Q: What does HSE06 give for LaY3Ni4O10 (space group Pm)?
A: The theoretical density is 6.263 g/cm³, the mean nearest-neighbor separation is 1.994 Å, the unit-cell edge length a is 6.332 Å, the length of lattice vector b is 5.284 Å, the lattice constant c is 6.342 Å and the β (conventional cell) is 90.44 degrees.

Task: estimate the HSE06 result for YAlN2 (space group P4/mmm).
Answer: theoretical density 5.007 g/cm³, mean nearest-neighbor separation 2.272 Å, Y–neighbour distance averaged over the 6 closest atoms 2.285 Å and Al–neighbour distance averaged over the 6 closest atoms 2.285 Å

Q: What does HSE06 give for MnZnCr3AlSe8 (space group R3m)?
A: The theoretical density is 5.179 g/cm³, the mean nearest-neighbor separation is 2.510 Å, the unit-cell edge length a is 7.524 Å, the lattice constant c is 18.35 Å, the Mn–neighbour distance averaged over the 4 closest atoms is 2.514 Å and the Zn–neighbour distance averaged over the 4 closest atoms is 2.486 Å.

Q: What does r2SCAN give for Cu4Ni (space group I4/m)?
A: The theoretical density is 9.292 g/cm³, the mean nearest-neighbor separation is 2.500 Å, the unit-cell edge length a is 5.604 Å, the lattice constant c is 3.561 Å and the Cu–neighbour distance averaged over the 12 closest atoms is 2.511 Å.

Task: estimate the r2SCAN result for La2PoTe (space group P4/mmm).
Answer: theoretical density 7.191 g/cm³, mean nearest-neighbor separation 3.286 Å, Po–neighbour distance averaged over the 6 closest atoms 3.286 Å and Te–neighbour distance averaged over the 6 closest atoms 3.286 Å

Task: estimate the r2SCAN result for V3RhPt4 (space group Amm2).
Answer: theoretical density 15.20 g/cm³, mean nearest-neighbor separation 2.670 Å, unit-cell edge length a 4.384 Å, length of lattice vector b 5.408 Å, lattice constant c 9.546 Å and Rh–neighbour distance averaged over the 12 closest atoms 2.710 Å

Q: What does PBEsol give for BaSeS (space group Cc)?
A: The theoretical density is 4.561 g/cm³, the mean nearest-neighbor separation is 2.575 Å, the unit-cell edge length a is 9.307 Å, the length of lattice vector b is 4.794 Å, the lattice constant c is 9.128 Å and the β (conventional cell) is 117.4 degrees.

Q: What does HSE06 give for ordered Hf1.75Ti1.25N4 (space group Pm)?
A: The theoretical density is 9.106 g/cm³, the mean nearest-neighbor separation is 2.034 Å, the unit-cell edge length a is 9.528 Å, the length of lattice vector b is 3.148 Å, the lattice constant c is 10.41 Å and the β (conventional cell) is 90.60 degrees.

Task: estimate the HSE06 result for ordered MgTe0.75S0.25 (space group Cm).
Answer: theoretical density 3.481 g/cm³, mean nearest-neighbor separation 2.627 Å, unit-cell edge length a 16.29 Å, length of lattice vector b 4.436 Å, lattice constant c 7.662 Å and β (conventional cell) 118.0 degrees

Task: estimate the r2SCAN result for IrNi3Pd2 (space group Amm2).
Answer: theoretical density 12.36 g/cm³, mean nearest-neighbor separation 2.541 Å, unit-cell edge length a 4.371 Å, length of lattice vector b 2.649 Å, lattice constant c 13.49 Å and Ni–neighbour distance averaged over the 12 closest atoms 2.634 Å

Q: What does r2SCAN give for NbTa8 (space group I4/mmm)?
A: The theoretical density is 15.76 g/cm³, the mean nearest-neighbor separation is 2.856 Å, the unit-cell edge length a is 9.917 Å, the lattice constant c is 3.302 Å and the Ta–neighbour distance averaged over the 8 closest atoms is 2.862 Å.

Q: What does r2SCAN give for HfTi2Cu4Si4 (space group Imm2)?
A: The theoretical density is 6.963 g/cm³, the mean nearest-neighbor separation is 2.416 Å, the unit-cell edge length a is 3.832 Å, the length of lattice vector b is 6.281 Å, the lattice constant c is 12.70 Å and the Hf–neighbour distance averaged over the 6 closest atoms is 2.771 Å.

Q: What does PBEsol give for MnCo2Pd3Ni9 (space group Cm)?
A: The theoretical density is 9.815 g/cm³, the mean nearest-neighbor separation is 2.464 Å, the unit-cell edge length a is 4.414 Å, the length of lattice vector b is 7.647 Å, the lattice constant c is 10.34 Å and the β (conventional cell) is 98.23 degrees.

Task: estimate the r2SCAN result for MoPd3Se8 (space group R-3) (remark: doubtful: a missing or small moment may come from starting with too little spin, or none).
Answer: theoretical density 7.298 g/cm³, mean nearest-neighbor separation 2.510 Å, unit-cell edge length a 8.792 Å, lattice constant c 10.68 Å and Mo–neighbour distance averaged over the 6 closest atoms 2.507 Å

Task: estimate the r2SCAN result for InGa (space group Cmmm).
Answer: theoretical density 6.905 g/cm³, mean nearest-neighbor separation 3.037 Å, In–neighbour distance averaged over the 12 closest atoms 3.162 Å and Ga–neighbour distance averaged over the 12 closest atoms 3.162 Å

Q: What does r2SCAN give for ordered Ag2Si0.25Ge0.75S3 (space group P1)?
A: The theoretical density is 4.701 g/cm³, the mean nearest-neighbor separation is 2.301 Å, the unit-cell edge length a is 6.673 Å, the length of lattice vector b is 6.698 Å, the lattice constant c is 11.81 Å and the Si–neighbour distance averaged over the 4 closest atoms is 2.141 Å.

Q: What does r2SCAN give for HfZr4Al (space group Amm2)?
A: The theoretical density is 7.211 g/cm³, the mean nearest-neighbor separation is 3.056 Å, the unit-cell edge length a is 5.045 Å, the length of lattice vector b is 9.529 Å, the lattice constant c is 5.464 Å and the Hf–neighbour distance averaged over the 12 closest atoms is 3.134 Å.

Q: What does HSE06 give for Cu2CdSiTe4 (space group Pmn21)?
A: The theoretical density is 5.711 g/cm³, the mean nearest-neighbor separation is 2.579 Å, the unit-cell edge length a is 8.658 Å, the length of lattice vector b is 7.378 Å, the lattice constant c is 7.082 Å and the Te–neighbour distance averaged over the 4 closest atoms is 2.645 Å.
In the lab, Cu2CdSiTe4 (stannite, I-42m) shows a density of 5.86 g/cm³ (300 K, X-ray).

Task: estimate the HSE06 result for Cs3TlGa2O6 (space group C2/m).
Answer: theoretical density 7.386 g/cm³, mean nearest-neighbor separation 2.317 Å, unit-cell edge length a 5.731 Å, length of lattice vector b 9.932 Å, lattice constant c 6.893 Å and β (conventional cell) 106.1 degrees

Task: estimate the HSE06 result for ordered Ba0.25Sr0.75O2 (space group Fmmm).
Answer: theoretical density 4.575 g/cm³, mean nearest-neighbor separation 1.849 Å, unit-cell edge length a 8.542 Å, length of lattice vector b 8.974 Å, lattice constant c 10.00 Å and Sr–neighbour distance averaged over the 8 closest atoms 2.586 Å

Task: estimate the r2SCAN result for La2Y4LiAg5 (space group I4/mmm).
Answer: theoretical density 6.471 g/cm³, mean nearest-neighbor separation 3.124 Å, unit-cell edge length a 5.201 Å, lattice constant c 22.38 Å, Ag–neighbour distance averaged over the 13 closest atoms 3.374 Å and Li–neighbour distance averaged over the 13 closest atoms 3.330 Å

Q: What does r2SCAN give for Ti2Ir5Rh (space group I4/mmm)?
A: The theoretical density is 16.84 g/cm³, the mean nearest-neighbor separation is 2.724 Å, the unit-cell edge length a is 5.447 Å, the lattice constant c is 7.706 Å, the Ir–neighbour distance averaged over the 12 closest atoms is 2.724 Å and the Rh–neighbour distance averaged over the 12 closest atoms is 2.724 Å.

Task: estimate the r2SCAN result for Hf3TiNi2Si4 (space group Amm2).
Answer: theoretical density 8.957 g/cm³, mean nearest-neighbor separation 2.456 Å, unit-cell edge length a 4.020 Å, length of lattice vector b 8.768 Å, lattice constant c 8.553 Å and Ti–neighbour distance averaged over the 15 closest atoms 2.929 Å

Task: estimate the rev-vdW-DF2 result for ordered SnZnTe1.75Se0.25 (space group Cm).
Answer: theoretical density 5.747 g/cm³, mean nearest-neighbor separation 2.812 Å, unit-cell edge length a 8.923 Å, length of lattice vector b 8.779 Å, lattice constant c 12.61 Å and β (conventional cell) 90.06 degrees